trigonal SnPtS4 (#156) by PET-OMAD-S+D3(BJ) (machine-learned potential) (remark: doubtful: it relaxed to a cell whose proportions differ from the given one's by over 8%) -> energy of formation -0.55 eV/atom
WSeTe (P-3m1) by r²SCAN+D3(BJ) -> energy of formation -0.32 eV/atom
trigonal TiWS3Se (#156) by DFT-PBEsol (remark: doubtful: it includes the strain energy of another functional's geometry) -> energy of formation -1.01 eV/atom
Mg2In3MnS8 (R-3m) by DFT-PBEsol -> energy of formation -0.82 eV/atom
hexagonal BaFe2Si (#194) by DFT-r2SCAN (remark: doubtful) -> energy of formation -0.02 eV/atom
monoclinic Ir3PtAl4 (#10) by rSCAN (remark: doubtful: it includes the strain energy of another functional's geometry) -> energy of formation -0.92 eV/atom
rhombohedral SrMg2Au2Si2 (#166) by rMS-RPBEl -> energy of formation -0.51 eV/atom
Nb4Pt5Pd (P4/mmm) by PET-MAD-S 1.6 (machine-learned potential) -> energy of formation -0.61 eV/atom
tetragonal TiTe3 (#123) by DFT-r2SCAN -> energy of formation -0.17 eV/atom
tetragonal Mn2Fe5Ni (#99) by rev-vdW-DF2 (remark: doubtful: it includes the strain energy of another functional's geometry) -> energy of formation 0.07 eV/atom
orthorhombic SnCd3SeTe3 (#38) by LAK (remark: doubtful: it includes the strain energy of another functional's geometry) -> energy of formation -0.43 eV/atom
B5PAs2Sb2 (Imm2) by DFT-PBEsol -> energy of formation 0.14 eV/atom
MoCuO4 (Cmmm) by DFT-HSE06 -> energy of formation -1.38 eV/atom; vs observed: MoCuO4 (P-1): formation enthalpy -226.6 kcal/mol
orthorhombic Mo4Co2NiPt (#25) by SevenNet-0 (machine-learned potential) -> energy of formation -0.10 eV/atom
SrAl2P2 (P63/mmc) by DFT-r2SCAN -> energy of formation -0.86 eV/atom
rhombohedral HfTa3Nb3C7 (#160) by DFT-r2SCAN -> energy of formation -0.79 eV/atom